Relaxed structures from a DFT study of these cases:
- a (001) superlattice of perovskite SrTiO3 and CaTiO3; 3 and 1 cation planes in turn, stress-free
- perovskite CaTiO3; stress-free

They can include metastable forms, forms that only their symmetry keeps from distorting, and reference structures, such as a clean host or a free molecule. Many lattices were held, and may come from another functional. Learned potentials proposed many of the starting structures, and made any amorphous part.

A crystal, started in the perovskite structure (CaSr3Ti4O12), loosely relaxed in PBEsol with the lattice free:
{"group": "Pc", "cell": {"a": 15.488, "b": 5.487, "c": 5.488, "beta": 90.0}, "sites": [["Ca", "2a", 0.2447, 0.2461, 0.5404], ["O", "2a", 0.0034, 0.288, 0.0028], ["O", "2a", 0.1176, 0.0346, 0.7147], ["O", "2a", 0.1432, 0.464, 0.2849], ["O", "2a", 0.2505, 0.1873, 0.9849], ["O", "2a", 0.3599, 0.4747, 0.7174], ["O", "2a", 0.3862, 0.0221, 0.2648], ["O", "2a", 0.4994, 0.2912, 0.9946], ["O", "2a", 0.6159, 0.004, 0.2533], ["O", "2a", 0.635, 0.4963, 0.7457], ["O", "2a", 0.7512, 0.2153, 0.0002], ["O", "2a", 0.8679, 0.4948, 0.745], ["O", "2a", 0.8857, 0.0042, 0.2545], ["Sr", "2a", 0.4968, 0.2466, 0.5174], ["Sr", "2a", 0.7478, 0.2509, 0.5031], ["Sr", "2a", 0.9975, 0.2504, 0.5029], ["Ti", "2a", 0.1255, 0.247, 0.0209], ["Ti", "2a", 0.3696, 0.2497, 0.0185], ["Ti", "2a", 0.6209, 0.2521, 0.0108], ["Ti", "2a", 0.8728, 0.2493, 0.0039]]}

A crystal, started in the perovskite structure (4 Ca, 48 O, 12 Sr and 16 Ti atoms), loosely relaxed in PBEsol with the lattice free:
80
Lattice="7.7273 -0.0002 -0.0002 -0.0002 7.7721 -0.0063 -0.0005 -0.0127 15.4718" pbc="T T T"
Sr 3.849 3.879 0.034
Sr 3.855 7.747 0.029
O 0.012 1.99 1.742
O 3.875 5.867 1.745
O 1.891 7.768 1.847
O 5.859 -0.001 1.852
Ti 1.916 1.915 1.925
Ti 5.783 1.916 1.935
Ti 1.915 5.796 1.938
Ti 5.786 5.797 1.939
O 1.993 3.884 1.995
O 5.759 3.885 1.992
O 3.876 1.885 2.105
O 0.012 5.786 2.109
Sr 3.857 0.008 3.89
O 1.768 1.866 3.868
O 5.984 1.872 3.867
Sr 3.858 3.897 3.885
Sr 7.722 3.86 3.868
O 2.12 5.884 3.866
O 5.631 5.885 3.865
Sr 7.721 7.748 3.865
O 3.875 1.968 5.624
O 0.012 5.868 5.628
O 1.894 3.869 5.738
O 5.857 3.87 5.741
Ti 1.925 1.961 5.824
Ti 5.776 1.962 5.826
Ti 1.917 5.84 5.83
Ti 5.783 5.841 5.839
O 1.996 7.755 5.884
O 5.754 7.758 5.877
O 0.012 1.887 5.989
O 3.875 5.76 5.992
Sr 7.718 0.013 7.722
Sr 7.712 3.878 7.723
Sr 3.847 0.05 7.769
O 2.143 1.998 7.766
O 5.617 1.996 7.771
Sr 3.851 3.942 7.799
O 1.749 5.701 7.764
O 6.01 5.716 7.757
O 3.888 5.987 9.443
O 0.027 2.168 9.506
O 1.679 7.718 9.604
O 6.092 7.724 9.612
Ti 1.901 1.967 9.725
Ti 5.739 1.952 9.744
Ti 1.886 5.852 9.731
Ti 5.75 5.869 9.722
O 3.889 1.595 9.941
O 2.219 3.833 9.872
O 5.553 3.837 9.872
O 0.027 5.525 9.998
Ca 7.69 7.74 11.502
O 1.642 1.752 11.606
O 6.146 1.777 11.606
Ca 7.698 3.704 11.565
O 2.284 5.971 11.603
O 5.502 5.985 11.603
Ca 3.828 0.012 11.731
Ca 3.833 4.044 11.662
O 3.89 2.218 13.21
O 1.686 3.904 13.329
O 6.085 3.909 13.339
O 0.024 6.148 13.267
Ti 1.889 1.876 13.514
Ti 5.746 1.894 13.505
Ti 1.872 5.789 13.49
Ti 5.765 5.774 13.509
O 2.232 0.018 13.599
O 5.537 0.023 13.597
O 3.89 5.567 13.701
O 0.024 1.749 13.76
O 2.145 2.031 15.448
O 5.613 2.039 15.44
Sr 7.714 3.802 15.427
O 1.752 5.742 15.432
O 6.006 5.747 15.438
Sr 7.712 7.693 15.457

A crystal, started in the perovskite structure (CaSr3Ti4O12), relaxed in PBEsol with the lattice free:
{"group": "Pmc2_1", "cell": {"a": 15.44, "b": 5.483, "c": 5.492}, "sites": [["Ca", "2a", 0, 0.2547, 0.4539], ["O", "2a", 0, 0.183, 0.0224], ["O", "2b", 0.5, 0.2158, 0.0016], ["O", "4c", 0.1063, 0.4646, 0.72], ["O", "4c", 0.1344, 0.0324, 0.2864], ["O", "4c", 0.2478, 0.2895, 0.0012], ["O", "4c", 0.3652, 0.0059, 0.747], ["O", "4c", 0.3833, 0.4933, 0.2597], ["Sr", "2b", 0.5, 0.2512, 0.5106], ["Sr", "4c", 0.2501, 0.2502, 0.5058], ["Ti", "4c", 0.1215, 0.2443, 0.9807], ["Ti", "4c", 0.3739, 0.2503, 0.0089]]}

A crystal, started in the perovskite structure (CaSr3Ti4O12), relaxed in r2SCAN+rVV10 with the lattice free:
{"group": "Pmc2_1", "cell": {"a": 15.475, "b": 5.49, "c": 5.497}, "sites": [["Ca", "2a", 0, 0.2544, 0.4575], ["O", "2a", 0, 0.1864, 0.0209], ["O", "2b", 0.5, 0.2201, 0.0024], ["O", "4c", 0.1072, 0.4656, 0.7214], ["O", "4c", 0.1335, 0.0316, 0.2859], ["O", "4c", 0.2478, 0.2861, 0.0016], ["O", "4c", 0.3662, 0.0043, 0.7488], ["O", "4c", 0.3823, 0.4949, 0.2582], ["Sr", "2b", 0.5, 0.2508, 0.5075], ["Sr", "4c", 0.2501, 0.2504, 0.5051], ["Ti", "4c", 0.1215, 0.2444, 0.9822], ["Ti", "4c", 0.3739, 0.2505, 0.0066]]}

A crystal, started in the perovskite structure (CaSr3Ti4O12), relaxed in LDA with the lattice free:
{"group": "Pmc2_1", "cell": {"a": 15.296, "b": 5.432, "c": 5.436}, "sites": [["Ca", "2a", 0, 0.2549, 0.4535], ["O", "2a", 0, 0.1789, 0.0218], ["O", "2b", 0.5, 0.2134, 0.0029], ["O", "4c", 0.1053, 0.4654, 0.7175], ["O", "4c", 0.1351, 0.0323, 0.2841], ["O", "4c", 0.2476, 0.292, 0.001], ["O", "4c", 0.3645, 0.0049, 0.7495], ["O", "4c", 0.384, 0.4941, 0.2604], ["Sr", "2b", 0.5, 0.2513, 0.5097], ["Sr", "4c", 0.25, 0.2494, 0.5069], ["Ti", "4c", 0.1214, 0.2451, 0.9829], ["Ti", "4c", 0.3738, 0.2504, 0.0077]]}
